PET-MAD-S 1.6 (machine-learned potential) run on SrPb3Ba2B2N6 (I4mm) finished: highest phonon frequency at q = 0 for the cell used in the calculation = 1650 cm-1
SevenNet-0 (machine-learned potential) run on Sn6B3O9BrCl2 (R3) finished: highest phonon frequency at q = 0 for the cell used in the calculation = 1162 cm-1, energy relative to the composition-weighted average of Sn2BO3Br and Sn2BO3Cl in their P321 forms = 1.662 meV per atom
MACE-MPA-0 (machine-learned potential) run on ruthenium nickel aluminum silicide (Ru2Ni3Al2Si3) (Amm2) finished: highest phonon frequency at q = 0 for the cell used in the calculation = 382.8 cm-1
PET-OMat-S (machine-learned potential) run on Mg2Cd4S2TeSe3 (C2) finished: highest phonon frequency at q = 0 for the cell used in the calculation = 241.4 cm-1, energy relative to the composition-weighted average of MgCd2SSe2 and MgCd2STe2 in their Immm forms = 5.037 meV per atom
PET-OMat-S (machine-learned potential) run on ordered In0.75Al0.125Ga0.125As0.75P0.25 (I4/mmm) finished: highest phonon frequency at q = 0 for the cell used in the calculation = 287.8 cm-1, energy relative to the composition-weighted average of In3GaAs3P and In3AlAs3P in their P4/mmm forms = 0.801 meV per atom
AM05 run on ordered Rb0.5K0.5CuH2 (F-43m) finished: highest phonon frequency at q = 0 for the cell used in the calculation = 1740 cm-1, ν_VRH = 0.253, isotropic aggregate V_P = 4.275 km/s, aggregate shear-wave velocity V_S = 2.458 km/s, Debye temperature from elastic wave velocities = 335.8 K
PET-OMAD-S (machine-learned potential) run on Ca2Ag3AuGe2S8 (P2) finished: highest phonon frequency at q = 0 for the cell used in the calculation = 392.8 cm-1
PET-OMAD-S (machine-learned potential) run on ordered Ba0.5Sr0.5NiO3 (P-6m2) finished: highest phonon frequency at q = 0 for the cell used in the calculation = 650.2 cm-1
PET-MAD-S 1.6 (machine-learned potential) run on ordered InTe0.75S0.25 (Fmm2) finished: highest phonon frequency at q = 0 for the cell used in the calculation = 287.9 cm-1
N12 run on ordered Cs1.5Rb0.5PdH2 (Amm2) finished: highest phonon frequency at q = 0 for the cell used in the calculation = 1664 cm-1, energy relative to the composition-weighted average of Cs2PdH2 and Rb2PdH2 in their I4/mmm forms = 4.123 meV per atom
PET-OMAD-S (machine-learned potential) run on Cu8AgPd5In6Sn4 (Pm) finished: highest phonon frequency at q = 0 for the cell used in the calculation = 233.7 cm-1
PET-MAD-S 1.6 (machine-learned potential) run on Ba7SrPb2Te10 (Amm2) finished: highest phonon frequency at q = 0 for the cell used in the calculation = 132.4 cm-1
SevenNet-0 (machine-learned potential) run on molybdenum gallium boride (Mo3Ga3B) (Imm2) (remark: doubtful: it relaxed to a cell whose proportions differ from the given one's by over 8%) finished: highest phonon frequency at q = 0 for the cell used in the calculation = 558.3 cm-1, energy relative to the composition-weighted average of Mo3B4 and Mo3Ga4 in their Immm forms = 220.1 meV per atom
MACE-MPA-0+D3(BJ) (machine-learned potential) run on calcium magnesium molybdenum oxide (CaMgMo2O8) (P422) finished: highest phonon frequency at q = 0 for the cell used in the calculation = 829.0 cm-1
GGA-PBEsol run on Ag3ICl2Br6 (C2/m) finished: highest phonon frequency at q = 0 for the cell used in the calculation = 177.9 cm-1, energy relative to the composition-weighted average of AgIBr2 and AgClBr2 in their C2/m forms = 5.141 meV per atom
PET-OMat-S (machine-learned potential) run on HgAuCu4Sb2S8 (Amm2) finished: highest phonon frequency at q = 0 for the cell used in the calculation = 283.6 cm-1, energy relative to the composition-weighted average of AuCu2SbS4 and HgCu2SbS4 in their I-42m forms = 1.704 meV per atom
SevenNet-l3i5 (machine-learned potential) run on niobium vanadium oxide (Nb3VO8) (Pm) finished: highest phonon frequency at q = 0 for the cell used in the calculation = 801.5 cm-1
PET-MAD-S 1.6 (machine-learned potential) run on Rb2InBiBr5Cl (P1) finished: highest phonon frequency at q = 0 for the cell used in the calculation = 186.3 cm-1, energy relative to the composition-weighted average of Rb2InBiCl6 and Rb2InBiBr6 in their R3 forms = -0.324 meV per atom
rVV10 run on TaMoWReSe8 (Pmm2) finished: highest phonon frequency at q = 0 for the cell used in the calculation = 301.4 cm-1, energy relative to the composition-weighted average of TaMo2ReSe8 and TaW2ReSe8 in their Pmm2 forms = 0.921 meV per atom, ν_VRH = 0.246
MACE-MPA-0 (machine-learned potential) run on ScTaN2O (Ima2) (remark: doubtful) finished: highest phonon frequency at q = 0 for the cell used in the calculation = 900.6 cm-1
MACE-MPA-0+D3(BJ) (machine-learned potential) run on barium strontium hafnium selenide (BaSrHfSe4) (Pm) finished: highest phonon frequency at q = 0 for the cell used in the calculation = 259.0 cm-1
MACE-MPA-0 (machine-learned potential) run on barium strontium rhenium oxide (Ba2SrReO6) (I4/m) finished: highest phonon frequency at q = 0 for the cell used in the calculation = 742.1 cm-1
SevenNet-0 (machine-learned potential) run on ordered Hf1.75Ti0.25CoAu (Cm) finished: highest phonon frequency at q = 0 for the cell used in the calculation = 199.2 cm-1
PET-OMat-S (machine-learned potential) run on barium nickel palladium phosphide (Ba2Ni3PdP8) (P-4m2) finished: highest phonon frequency at q = 0 for the cell used in the calculation = 447.1 cm-1